Si(100)(2×1) with two H atoms per dimer (one on each Si), etch step Br2(g) → Br (held as an anion, near the surface but with no covalent bond to it) + Br (on a further Si and a further Si), with the surface's Si-Si parted (the first reaction of Br2 near the Si-Si back bond of (*Si)2(*SiH)SiBr), 1.18 nm² supercell by RPBE//r²SCAN+rVV10 (remark: not checked against measurements) -> E<sub>ads</sub> of the reactant (negative if bound) 0.11 eV, product energy minus the sum of the isolated reactant energies 0.71 eV
β-Si<sub>3</sub>N<sub>4</sub>(0001) terminated with 6.0 NH<sub>2</sub> and 6.0 NH groups per nm², reaction N-H* + V(NMe2)4 → N-V(NMe2)3* + HNMe2 (first ligand exchange), surface cell area 1.50 nm² by r²SCAN+rVV10 (remark: not checked against measurements) -> reactant adsorption energy (negative if bound) -0.65 eV, E<sub>rxn</sub> (separated products vs. separated reactants) -0.11 eV, ΔE<sub>rxn</sub> from the separated reactants to the separated products, at the most favourable site found -0.22 eV, pre-desorption reaction energy, from separated reactants to adsorbed products 0.55 eV
bare Ge(100), with buckled dimers (p(2×2)), reaction AlMe3 → AlMe2* + Me* (dissociative adsorption), surface cell area 1.28 nm² by r²SCAN+rVV10 (remark: not checked against measurements; a more strongly bound state lies off this path) -> reactant adsorption energy (negative if bound) -0.61 eV
α-cristobalite SiO2(101) with 4.9 single silanols per nm², reaction O-Si(OEt)3* + N2H4 → O-Si(OEt)2(NHNH2)* + EtOH (co-reactant's ligand exchange; following O-H* + Si(OEt)4 → O-Si(OEt)3* + EtOH; the grafted Si is bonded to one O of the surface), 1.63 nm² cell by HSE06-D3(BJ)//r²SCAN+rVV10 (remark: not checked against measurements) -> E<sub>ads</sub> before reaction (negative = bound) -0.87 eV, energy of reaction ΔE<sub>r</sub> (reactants and products both separated) 0.49 eV, energy of the separated products relative to the separated reactants for the best site identified 0.36 eV, pre-desorption reaction energy E<sub>rxn</sub> (vs. separated reactants) -0.06 eV, desorption energy of the gaseous byproduct 0.56 eV
La<sub>2</sub>O<sub>3</sub> (0001) (hexagonal, hydroxylated, 10.0 OH/nm²), reaction O-H* + La(iPrCp)3 → O-La(iPrCp)2* + iPrCpH (first ligand exchange), surface cell area 1.20 nm² by ωB97M-V//r²SCAN+rVV10 (remark: not checked against measurements) -> reactant adsorption energy (negative if bound) -2.32 eV, E<sub>rxn</sub> (separated products vs. separated reactants) -0.96 eV, ΔE<sub>rxn</sub> from the separated reactants to the separated products, at the most favourable site found -1.24 eV, pre-desorption reaction energy, from separated reactants to adsorbed products -1.73 eV, desorption energy E<sub>des</sub> (gaseous product) 0.78 eV
hydroxylated monoclinic HfO<sub>2</sub>(-111) with 2.3×10¹⁴ cm⁻² terminal and 2.3×10¹⁴ cm⁻² bridging OH groups, reaction Co(CO)3(NO) → Co(CO)2(NO)* + CO (neutral ligand's displacement), surface cell area 1.31 nm² by ωB97M-V//r²SCAN+rVV10 (remark: not checked against measurements; a more strongly bound state lies off this path; its electronic state is in doubt) -> reactant adsorption energy (negative if bound) -0.81 eV
fluorinated rutile SnO<sub>2</sub>(110) surface with F coverage of 9.3 nm⁻², ligand transfer F* + TiCl4 → Cl* + TiFCl3, which hands Cl to a top Sn atom (originally bonded to 5 O and 1 F), surface unit cell of 1.29 nm² by rev-vdW-DF2//r²SCAN+rVV10 (remark: not checked against measurements; sensitive to the slab's thickness) -> reactant adsorption energy before reaction (negative means binding) -0.31 eV, reaction energy at infinite separation of both reactants and products -0.46 eV, energy of the adsorbed product state with respect to the separated reactants -0.75 eV, desorption energy of the product molecule 0.29 eV
Al<sub>2</sub>O<sub>3</sub>(0001) (α phase, clean surface), etch step COF2(g) → COF (on 1 Al and 1 O) + F (on 1 Al), with the surface's Al-Al, Al-O and Al-O parted (COF2 breaking its C-F bond), 1.37 nm² supercell by HSE06-D3(BJ)//r²SCAN+rVV10 (remark: not checked against measurements) -> E<sub>ads</sub> of the reactant (negative if bound) -0.88 eV, product energy minus the sum of the isolated reactant energies -2.62 eV